Computed values

The band of the skeletal bend at N bonded to two C and two Ru (mixed with the Ru-C stretch of CH2 bonded to N and Ru; one mode per cell) at the reacting site after the step NMe2* → MeN=CH2* + H* (earlier: NMe2 is adsorbed alone) on adsorbate-free Ru(0001) (simulation cell of 1.0 nm²) was studied in PBEsol (remark: not checked against measurements; the product may have lower forms), where its IR intensity per cell with the field normal to the surface equals 0.1 km/mol.

Within HSE06, the hafnium–boron complex (Hf(Al)–B(Al)) in wurtzite aluminum nitride (charge 0, spin 1/2, about C1 symmetry, nucleus: N with 1 B at 1.58 Å, 2 Al at 1.94 to 1.95 Å and 1 Hf at 2.09 Å, 2.09 Å from the atom with the most spin) is found to have a ¹⁴N isotropic hyperfine coupling constant of 18.2 MHz, a ¹⁴N anisotropic hyperfine constant b (A∥ = a + 2b) of 1.77 MHz, an e²Qq/h (¹⁴N) of -1.61 MHz, an asymmetry parameter of the electric-field-gradient (EFG) tensor of 0.37, a N↑ − N↓ in the atom's Voronoi cell of 0.061 electrons and an atomic s spin population ρ_s (PAW sphere) of 0.006 electrons.

Within LDA on PBEsol geometries, randomly placed Zr atoms on Ta sites in Ta (Im-3m) (3.0 per 100 lattice sites) is found to have an electronic density of states at the Fermi energy, N(E_F) of 1.3 states/(eV atom).

Within r2SCAN+rVV10, the Au(001)/BaTiO3(001)/SrRuO3(001) capacitor, listed top to bottom, with SrO-ended SrRuO3 and tetragonal P4mm BaTiO3, in short circuit (17 cation planes with TiO2 terminal layers, cubic perovskite SrRuO3 plus fcc Au taking the film's in-plane lattice constant, abrupt single-domain, negative polarization bound charge at the top interface) (remark: not checked against measurements; a band edge is near the Fermi level in r2SCAN+rVV10, so carriers may spill into the film) is found to have a P_⊥(mid-film)/P_⊥(bulk) of 97 %.

Within optB88-vdW//rev-vdW-DF2, Mo((CH3)3CN)2Cl2 adsorbed on Mo(110) precovered with 9.1 CO per nm² (1.75 nm² cell) (remark: the same calculation in rev-vdW-DF2 missed its lab check on clean surfaces; the surface itself rearranges; the layer rearranges into a higher form than its reference, and a lower one may exist; it may split as it lands; a ligand has nearly left the adsorbed molecule) is found to have a ΔE_ads (negative for stable adsorption) of -2.49 eV.

A freestanding nanowire (growth direction [100], diameter 0.62 nm) of hafnium nitride (HfN) (Fm-3m, #225) (longitudinal transport at 300 K, one 12-atom Hf6N6 unit per period) was studied in PBEsol + non-self-consistent spin-orbit coupling on rescaled r2SCAN geometries (remark: not checked against measurements), where its ballistic conductance G_b with E_F shifted by -0.2 eV equals 4.19 G₀, its ballistic conductance G_b with E_F shifted by -0.1 eV equals 4.92 G₀, its ballistic conductance G_b with E_F shifted by +0.1 eV equals 5.44 G₀ and its ballistic conductance G_b with E_F shifted by +0.2 eV equals 5.95 G₀.

a short-circuited Rh(111)/Hf0.5Zr0.5O2(111)/Rh(111) capacitor with the film in the ferroelectric Pca2_1 phase (6 cation planes thick, ordered alloy, fcc Rh strained to fit the film, abrupt single-domain model, polarization counted from cubic fluorite, with 1/2 O removed for each outermost cation at its top interface) was studied in LDA on r2SCAN+rVV10 geometries (remark: not checked against measurements), where its difference in average electron barrier height of the two interfaces (polarization up minus down) equals -0.02 eV and its energy difference between polarization states (up minus down) equals 0.01 J/m^2.

Within HISS, a substitutional chromium atom (Cr(C)) in diamond (carbon) (total magnetic moment 2 μB for q = 0 and 1 μB for q = -1) (remark: such values missed their lab check) is found to have a reorganization energy in charge state 0, from the optimized geometry of charge state -1 of 0.03 eV, a Huang-Rhys parameter for charge state 0, from the relaxed geometry of charge state -1 of 0.33, an effective phonon energy at charge 0, 0/-1 configuration coordinate of 90 meV, a reorganization energy in charge state -1, from the optimized geometry of charge state 0 of 0.03 eV, a Huang-Rhys parameter for charge state -1, from the relaxed geometry of charge state 0 of 0.32 and an effective phonon energy at charge -1, 0/-1 configuration coordinate of 90 meV.

Within r²SCAN, sulfur incorporated on the oxygen sublattice (S(O)) in hafnium oxide (HfO2) (Pca2_1, #29) (at the 4a Wyckoff position with 3 Hf + 1 O neighbours, average distance 2.21 Å) is found to have a Bader charge of the S atom in charge state +6 of 2.48 e.

O2 dissociation (O2* → 2 O*) on Ir(111) with 1.2 preadsorbed Cp ligands per nm² (A = 1.61 nm²) was studied in harmonic transition-state theory on rev-vdW-DF2 (remark: this method missed its lab check on clean surfaces' barriers), where its lg(k_fwd/s⁻¹) at 200 °C equals 12.1, its lg(k_fwd/s⁻¹) at 300 °C equals 12.3, its lg(k_fwd/s⁻¹) at 400 °C equals 12.4 and its log10 of the reverse rate coefficient in s⁻¹ per surface site at 300 °C, for unit coverages of the reacting species equals -7.4.

The reaction Si-O + HBr → Si-Br + H-O of one molecule with one Si-O bond in organosilicate glass (SiCOH) with one methyl group to three Si (modelled as Si30C10O55H30) (at one 1.65 Å bond picked for a low transition state, with the attacked Si bonded to 3 O and 1 C, and the leaving O to 2 Si at an angle of 122° to the bond, with the molecule beside it, before it reacts) was studied in r2SCAN+rVV10 (remark: the glass is a bond-switching model), where its Bader atomic charge Q of the attacked silicon centre equals 3.15 e, its leaving O Bader charge equals -1.62 e, its Bader charge on the Br atom of the molecule equals -0.19 e and its partial charge (Bader) on the transferred H equals 0.19 e.

Within HSE06 on r2SCAN+rVV10 geometries, non-polar orthorhombic (Pbcn) ZrO2 with Se on 6.25% of the anion sites (fully relaxed Zr32O60Se4 supercell) (remark: not checked against measurements) is found to have a theoretical bandgap (counting any defect levels) of 3.74 eV.

An O atom (neighbours Zn at 1.92 Å (which has 5 O), In at 2.12 Å (5 O), Zn at 2.13 Å (4 O), In at 2.17 Å (6 O); 2.51 Å from the defect) at interstitial H (charge -1; as H on metal; nearest metals Zn at 1.7 Å, In at 1.9 Å, In at 2.7 Å, In at 3.3 Å and Ga at 3.3 Å) in amorphous In-Ga-Zn oxide (In:Ga:Zn = 5:1:3) was studied in HSE06 ΔSCF on r2SCAN geometries (remark: not checked against measurements; a learned potential made the glass; usually not the lowest form at this charge; without the cell's charged background, about 0.2 eV higher per unit of positive charge), where its O 1s core-level shift (CLS) from the mean O binding energy in the pristine film equals -0.70 eV.

The iron–cadmium complex (Fe(Ga)–Cd(Ga)) in wurtzite gallium nitride (P6_3mc, #186) (charge -1, spin 5/2, about Cs symmetry, nucleus: Ga with 4 N at 1.90 to 1.95 Å, 3.24 Å from the atom with the most spin, mean of 2 alike) was studied in PBEsol on HSE06 geometries (remark: the isotropic part lacks core polarization), where its gallium-69 contact hyperfine constant equals 9.25 MHz and its anisotropic part (A∥ − a_iso)/2 of the ⁶⁹Ga hyperfine interaction equals 1.03 MHz.

wurtzite-structure AlN containing 16.7 at.% calcium and 16.7 at.% hafnium relative to total cations ((0001) film, +1% biaxial strain, Al32Ca8Hf8N48 SQS cell, homogeneous polarization switching via the h-BN-like structure) was studied in r2SCAN+rVV10 (remark: not checked against measurements), where its ΔE_sw (switching barrier) equals 252.9 meV per formula unit, its energy of the polarization-reversed state with respect to the starting state, for a fixed dopant arrangement equals -16.2 meV per formula unit and its spontaneous polarization P_s (half the switched charge along c) equals 106.5 μC/cm².

The Sb primary knock-on atom (PKA) in antimony telluride (Sb2Te3) (tetradymite, 140-atom cell, T = 0 K, lattice relaxed with r2SCAN+rVV10, knock-on atom with 6 Te neighbours, direction about 3° from pointing straight at one of them, 3° from pointing straight at a bonded neighbour, 54° to the c axis, 0.1 Å miss distance from the Te atom 3.0 Å ahead, one MD trajectory, recoil energy 14.3 eV) was studied in r2SCAN molecular dynamics, where its distance of the primary knock-on atom (PKA) from its initial position at 862.8 fs equals 0.43 Å and its distance of the primary knock-on atom (PKA) from its initial position at 1290.3 fs equals 0.50 Å.

Within PBEsol ΔSCF on r2SCAN+rVV10 geometries, a surface Cl atom (bonded to Al of the adsorbate; 0.9 Å above the adsorbate-free surface's top heavy atom) beside reacted Al(NMe2)3 (turned into C6H18AlClN3 (with Cl from the slab, on Si)) on Si(100)-(2×1), with one Cl on each dimer atom (coverage 0.85 per nm²) (remark: its lab check passed, but had no case like this; other products may be lower) is found to have a Cl 2p3/2 core ionization energy (relative to the vacuum level of the surface with no adsorbate, calibrated using one experimental peak) of 203.61 eV.

Vacancy-mediated migration of yttrium in Mo3Al (Pm-3n, #223) (substitutional on the Mo site, paired with V_Mo) was studied in optB86b-vdW on r2SCAN geometries (remark: not checked against measurements), where its E_b(solute–vacancy), with E_b > 0 for attraction equals 1.60 eV.

Within r2SCAN on r2SCAN+rVV10 geometries, an m-Hf0.5Zr0.5O2 (-111) slab in vacuum (P21/c, 6 cation layers) (alternating Hf/Zr cation planes, unpassivated, 2 Sm_Hf + 1 V_O per 44 Å² surface cell, dopants in the subsurface (second) cation layer) (remark: the same calculation in r2SCAN+rVV10 missed its lab check; includes a move of the O vacancy to the surface) is found to have an energy of segregation from the centre of the film (negative if favourable) of -0.486 eV per Sm.

An In atom (bonded to 4 O; 3.73 Å from the defect) at an O vacancy with one H 4.2 Å away (charge -1; as H on metal; the missing O was bonded to 2 In and 1 Zn; the metals nearest to the vacant site are In at 1.6 Å, In at 1.8 Å, Zn at 2.2 Å, Zn at 2.6 Å and In at 3.4 Å) in underdense amorphous InGaZnO4 of density 5.24 g/cm³ was studied in r²SCAN (remark: such values missed their lab check, which had only other elements; a learned potential made the glass; metals trap two of the electrons, and in HSE06 such forms are almost never as stable as charge +1), where its ¹¹⁵In nuclear quadrupole coupling constant (C_Q) equals 267 MHz and its EFG tensor asymmetry equals 0.70.

the polar Pca2₁ phase of HfO2 with 6.25 cat.% Tm and compensating vacancies on 1.56% of O sites (fully relaxed at zero stress, one Hf30Tm2O63 special quasirandom structure, uniform switching path that exchanges the polar and spacer layers) was studied in HSE06 on r2SCAN+rVV10 geometries (remark: another path to the same state is lower; 4f levels left out), where its theoretical bandgap (at the transition state) equals 5.15 eV.

A surface Pd atom (bonded to 9 Pd, and to Br of the adsorbate; level with the adsorbate-free surface's top heavy atom; one of 3 alike) beside reacted HBr (split into Br (on Pd) and H (on Pd)) on adsorbate-free Pd(111) (θ = 0.95 nm⁻²) was studied in r2SCAN+rVV10 (remark: other products may be lower), where its shortest Pd–Pd bond equals 2.70 Å, its upper end of the Pd–Pd bond-length range equals 2.89 Å and its substrate–adsorbate bond distance d(Pd–Br) equals 2.54 Å.

A copper interstitial (Cu(i)) in cubic indium oxide was studied in DD-RSH-CAM (remark: a lower state may be missing; less sure for a partly filled d or f shell; the host's gap may be too wide; this method missed its lab check), where its (3+/2+) level relative to the valence band maximum equals 0.68 eV.

Within DD-RSH-CAM, boron incorporated on the oxygen sublattice (B(O)) in B-tantalum pentoxide (C2/c, #15) (Wyckoff position 8f, coordinated by 2 Ta at 1.92 Å on average) (remark: this charge state isn't settled) is found to have a nearest-neighbour distance d_NN of B (neighbour: O), charge -2 of 1.43 Å, a B dopant offset from the lattice site at q = -2 of 1.31 Å, a nearest-neighbour distance d_NN of B (neighbour: O), charge -3 of 1.44 Å and a B dopant offset from the lattice site at q = -3 of 1.36 Å.

Interstitial iridium diffusion in molybdenum disilicide (MoSi2) (I4/mmm, #139) was studied in optB86b-vdW on r2SCAN geometries (remark: not checked against measurements; may not be converged with the cell's size), where its solution energy at the highest saddle point, relative to bulk Ir equals 7.22 eV.

Germanium incorporated on the lanthanum sublattice (Ge(La)) in A-lanthanum oxide (charge 0, spin 1/2, about C3v symmetry, nucleus: La with 7 O at 2.34 to 2.78 Å, 6.65 Å from the atom with the most spin) was studied in PBEsol on HSE06 geometries (remark: this charge is never the stable one; the isotropic part lacks core polarization), where its isotropic hyperfine constant a_iso of ¹³⁹La equals 7.54 MHz and its anisotropic ¹³⁹La hyperfine coupling constant b (A∥ = a + 2b) equals 0.12 MHz.

amorphous tin zinc oxide (Sn:Zn = 1:2 in atomic ratio) with interstitial hydrogen (site-averaged, E_F at the CBM, relative to ½H2) was studied in DD-PBE0 (remark: a learned potential made the glass; not checked against measurements; some of its traps are shallow in r2SCAN, and may ionise in a larger cell), where its formation energy in charge state -1 equals -0.03 eV and its E_form at charge -1 (only hydride sites included at charge -1) equals 0.64 eV.

perovskite SrZrO3 with 1 Zn for Zr and 2 La for Sr in 8 formula units (lowest arrangement found, stress-free, space group P1) was studied in PBEsol (remark: not checked against measurements), where its theoretical bandgap equals 2.97 eV.

Co/Ag(111) (single adatom, B step, triangular microfacet) was studied in transition-state theory on RPBE with r2SCAN+rVV10's prefactor (remark: the same calculation in r2SCAN+rVV10 missed its lab check on barriers; only a scale, as the barrier is under 3 kT), where its Γ_hop per path on the terrace at 25 °C equals 2.3e+11 s⁻¹, its Γ_hop per path on the terrace at 100 °C equals 3.6e+11 s⁻¹, its Γ_hop per path on the terrace at 250 °C equals 6e+11 s⁻¹ and its Γ_hop per path on the terrace at 400 °C equals 8e+11 s⁻¹.

Within r²SCAN, an O atom (bonded to 2 Ga and 1 Zn; 3.28 Å from the defect) at an O vacancy holding two H (charge 0; as two H on metals; the missing O was bonded to 2 Ga and 1 Zn; nearest metals Ga at 1.7 Å, Zn at 1.8 Å, Ga at 2.1 Å, Ga at 3.0 Å and Ga at 3.3 Å) in amorphous Ga-Zn-O with Ga:Zn = 2:1 (remark: not checked against measurements; a learned potential made the glass; with the core hole its sign may differ) is found to have an initial-state contribution to the O 1s binding energy shift from the average over O atoms in the defect-free film of 0.04 eV and an initial-state contribution to the O 1s binding energy shift, referenced to the same atom with no defect present of 0.01 eV.

The vacancy–tin complex (Va(Ga)–Sn(Ga)) in ZB gallium arsenide (total magnetic moment 1 μB for q = -1 and 0 μB for q = -2) was studied in r²SCAN (remark: depends on the cell's size), where its mass-weighted atomic displacement between the relaxed -1 and -2 charge states equals 2.14 amu^½ Å and its max. atomic displacement, -1/-2 equals 0.12 Å.

interstitially incorporated Ge in amorphous Ru80P20 (initial guess: largest voids, structure relaxed, mean across sites) was studied in RPBE on r2SCAN geometries (remark: the same calculation in r2SCAN missed its lab check; a learned potential made the glass; other atoms move most in some hops; single hops understate the barrier to diffusion), where its lowest barrier for a single hop equals 1.02 eV.